extra La atom in fluorosilicate glass (SiOF) with 7% F, +1 charge state, average over supercells
functional: r2SCAN+rVV10 on r2SCAN geometries
remark: not checked against measurements; the glass is a bond-switching model; charge or spin leaves the guest in some cells; a lower path may be missing
barrier to migrate 10 Å from its lowest site: 2.26 eV

interstitial Al in amorphous MgSiO₃, 0 charge state, average over supercells
functional: PBEsol on r2SCAN geometries
remark: not checked against measurements; a learned potential made the glass; charge or spin leaves the guest in some cells; may be too low, as a lower state was found
barrier to migrate 10 Å from its lowest site: 3.40 eV

interstitial Na in organosilicate glass (SiCOH), CH3/Si = 1/3, +1 charge state, average over supercells
functional: PBEsol on r2SCAN geometries
remark: not checked against measurements; the glass is a bond-switching model
barrier to migrate 10 Å from its lowest site: 0.58 eV

interstitial Al in amorphous ZrO₂, +3 charge state, average over supercells
functional: r2SCAN
remark: not checked against measurements; a learned potential made the glass; a lower path may be missing
barrier to migrate 10 Å from its lowest site: 3.67 eV

interstitial Al in amorphous Ta₃N₅, +3 charge state, average over supercells
functional: r2SCAN
remark: not checked against measurements; a learned potential made the glass; a lower path may be missing
barrier to migrate 10 Å from its lowest site: 3.31 eV

single Co impurity atom in a borosilicate glass of composition four B to 15 Si, +1 charge state, average over supercells
functional: r2SCAN+rVV10 on r2SCAN geometries
remark: not checked against measurements; the glass is a bond-switching model
barrier to migrate 10 Å from its lowest site: 0.77 eV

one extra Na atom in porous carbon-doped silicon oxide (SiCOH) with two methyl groups for each three Si, +1 charge state, average over supercells
functional: r2SCAN+rVV10 on r2SCAN geometries
remark: not checked against measurements; the glass is a bond-switching model; a saddle is unconfirmed
barrier to migrate 10 Å from its lowest site: 0.65 eV

extra Na atom in fluorosilicate glass (SiOF) with 7% F, +1 charge state, average over supercells
functional: HSE06 on r2SCAN geometries
remark: not checked against measurements; the glass is a bond-switching model
barrier to migrate 10 Å from its lowest site: 0.46 eV

interstitial Ru in amorphous Si₄O₅N₂, 0 charge state, average over supercells
functional: r2SCAN
remark: not checked against measurements; a learned potential made the glass
barrier to migrate 10 Å from its lowest site: 2.97 eV

interstitial Na in amorphous Ga₂O₃, +1 charge state, average over supercells
functional: DD-PBE0 on r2SCAN geometries
remark: not checked against measurements; a learned potential made the glass
barrier to migrate 10 Å from its lowest site: 2.70 eV

an extra Na atom in amorphous SiOₓ with x = 1.5, charge +1, mean over cells
functional: r2SCAN+rVV10 on r2SCAN geometries
remark: not checked against measurements; the glass is a bond-switching model
barrier to migrate 10 Å from its lowest site: 0.43 eV

an extra Cu atom in amorphous Al2SiO5, charge +1, mean over cells
functional: r2SCAN+rVV10 on r2SCAN geometries
remark: not checked against measurements; a learned potential made the glass
barrier to migrate 10 Å from its lowest site: 1.41 eV

interstitial V in amorphous SiO₂, +1 charge state, average over supercells
functional: DD-PBE0 on r2SCAN geometries
remark: the same calculation in r2SCAN missed its lab check; a learned potential made the glass
barrier to migrate 10 Å from its lowest site: 0.79 eV

interstitial Ag in amorphous Na₂Si₂O₅, 0 charge state, average over supercells
functional: r2SCAN+rVV10 on r2SCAN geometries
remark: not checked against measurements; a learned potential made the glass
barrier to migrate 10 Å from its lowest site: 0.98 eV

single Zn impurity in phosphosilicate glass at 1 P : 8 Si, 0 charge state, average over supercells
functional: PBEsol on r2SCAN geometries
remark: not checked against measurements; the glass is a bond-switching model; an electronic state is unsure
barrier to migrate 10 Å from its lowest site: 1.80 eV

interstitial Cu in amorphous CaMgSi₂O₆, +1 charge state, average over supercells
functional: r2SCAN+rVV10 on r2SCAN geometries
remark: not checked against measurements; a learned potential made the glass
barrier to migrate 10 Å from its lowest site: 1.51 eV

extra Sn atom in fluorosilicate glass (SiOF) with 7% F, +1 charge state, average over supercells
functional: DD-PBE0 on r2SCAN geometries
remark: not checked against measurements; the glass is a bond-switching model; a lower path may be missing
barrier to migrate 10 Å from its lowest site: 1.12 eV

interstitial Al in amorphous WO₃, +3 charge state, average over supercells
functional: DD-PBE0 on r2SCAN geometries
remark: not checked against measurements; a learned potential made the glass; a lower path may be missing
barrier to migrate 10 Å from its lowest site: 2.98 eV

extra Ga atom in organosilicate glass (SiCOH) whose bridges are one-quarter CH₂, +1 charge state, average over supercells
functional: r2SCAN
remark: not checked against measurements; the glass is a bond-switching model
barrier to migrate 10 Å from its lowest site: 0.72 eV

interstitial Ni in amorphous Al₂O₃, +1 charge state, average over supercells
functional: PBEsol on r2SCAN geometries
remark: not checked against measurements; a learned potential made the glass; a lower path may be missing
barrier to migrate 10 Å from its lowest site: 2.18 eV

an extra Y atom in amorphous Si4O5N2, charge 0, mean over cells
functional: HSE06 on r2SCAN geometries
remark: not checked against measurements; a learned potential made the glass; charge or spin leaves the guest in some cells; a lower path may be missing
barrier to migrate 10 Å from its lowest site: 3.42 eV

interstitial Mo in amorphous Ta₂O₅, 0 charge state, average over supercells
functional: r2SCAN+rVV10 on r2SCAN geometries
remark: not checked against measurements; a learned potential made the glass; charge or spin leaves the guest in some cells; a saddle is unconfirmed; an electronic state is unsure
barrier to migrate 10 Å from its lowest site: 2.09 eV

interstitial Mo in organosilicate glass (SiCOH), CH3/Si = 1/3, 0 charge state, average over supercells
functional: PBEsol on r2SCAN geometries
remark: not checked against measurements; the glass is a bond-switching model; a saddle is unconfirmed; a lower path may be missing
barrier to migrate 10 Å from its lowest site: 2.33 eV

interstitial In in amorphous Si₂N₂O, +1 charge state, average over supercells
functional: r2SCAN
remark: not checked against measurements; a learned potential made the glass; a lower path may be missing
barrier to migrate 10 Å from its lowest site: 4.43 eV

interstitial Cu in amorphous In₂O₃, +2 charge state, average over supercells
functional: HSE06 on r2SCAN geometries
remark: not checked against measurements; a learned potential made the glass
barrier to migrate 10 Å from its lowest site: 2.04 eV

one extra Pb atom in porous carbon-doped silicon oxide (SiCOH) with two methyl groups for each three Si, +1 charge state, average over supercells
functional: r2SCAN
remark: not checked against measurements; the glass is a bond-switching model; a saddle is unconfirmed
barrier to migrate 10 Å from its lowest site: 0.76 eV

interstitial Sb in amorphous Si₂N₂O, 0 charge state, average over supercells
functional: HSE06 on r2SCAN geometries
remark: not checked against measurements; a learned potential made the glass; the guest binds to a flaw of the glass in some cells
barrier to migrate 10 Å from its lowest site: 3.77 eV

an extra Ca atom in amorphous AlN, charge +2, mean over cells
functional: DD-PBE0 on r2SCAN geometries
remark: not checked against measurements; a learned potential made the glass; a lower path may be missing
barrier to migrate 10 Å from its lowest site: 3.43 eV

interstitial Mo in amorphous HfAl₂O₅, 0 charge state, average over supercells
functional: HSE06 on r2SCAN geometries
remark: not checked against measurements; a learned potential made the glass; a saddle is unconfirmed; a lower path may be missing
barrier to migrate 10 Å from its lowest site: 3.35 eV

interstitial Zn in amorphous MgAl₂O₄, +2 charge state, average over supercells
functional: DD-PBE0 on r2SCAN geometries
remark: not checked against measurements; a learned potential made the glass; a lower path may be missing
barrier to migrate 10 Å from its lowest site: 1.88 eV

extra Ga atom in fluorosilicate glass (SiOF) with 7% F, +1 charge state, average over supercells
functional: DD-PBE0 on r2SCAN geometries
remark: not checked against measurements; the glass is a bond-switching model; a lower path may be missing
barrier to migrate 10 Å from its lowest site: 0.91 eV

an extra Cu atom in amorphous La2Hf2O7, charge 0, mean over cells
functional: PBEsol on r2SCAN geometries
remark: not checked against measurements; a learned potential made the glass; charge or spin leaves the guest in some cells
barrier to migrate 10 Å from its lowest site: 1.33 eV